Calculated properties

We ran derived from r²SCAN and from AFQMC on cohesion (with the RPA's size correction) on thortveitite-type scandium disilicate and found that its cohesive energy density (CED) by auxiliary-field QMC is 0.5926 eV/Å³.

We ran derived from r²SCAN and from AFQMC on cohesion (with the RPA's size correction) on Nowotny–Juza lithium zinc arsenide and found that its cohesive energy density (CED) by auxiliary-field QMC is 0.151 eV/Å³.

We ran derived from r²SCAN and from AFQMC on cohesion (with the RPA's size correction) on AlSiCN (space group P3m1) and found that its cohesive energy density (CED) by auxiliary-field QMC is 0.59 eV/Å³.

We ran derived from r²SCAN and from AFQMC on cohesion (with the RPA's size correction) on MgAl$_2$GeN$_4$ (space group I-42m, #121) and found that its cohesive energy density (CED) by auxiliary-field QMC is 0.4682 eV/Å³.

When Ag2AlBO4 (space group I-4) is calculated with derived from r²SCAN and from AFQMC on cohesion (with the RPA's size correction), the cohesive energy density (CED) by auxiliary-field QMC is 0.4774 eV/Å³.

We ran derived from r²SCAN and from AFQMC on cohesion (with the RPA's size correction) on NaCaP (space group P-62m, #189) and found that its cohesive energy density (CED) by auxiliary-field QMC is 0.1348 eV/Å³.

We ran derived from r²SCAN and from AFQMC on cohesion (with the RPA's size correction) on Sr$_2$PtO$_3$ (space group Immm, #71) and found that its cohesive energy density (CED) by auxiliary-field QMC is 0.339 eV/Å³.

When MgB4 (space group Pnma) is calculated with derived from r²SCAN and from AFQMC on cohesion (with the RPA's size correction), the cohesive energy density (CED) by auxiliary-field QMC is 0.5907 eV/Å³.